Crystal & Space group & Case & Method & Remark & Result \\
\hline
TlPO3 & P21/c & (001) facet, 6.0-Å-thick slab & r²SCAN+rVV10 & - & CBM depth below vacuum 2.57 eV \\
Ca3BSbO3 & P63/mmc & Cl atom occupying an O lattice site, site fraction 1/18 & DD-RSH-CAM & doubtful & net spin magnetization integrated over the cell 0.500 μB; maximum spin magnetic moment on a single atom 0.008 μB \\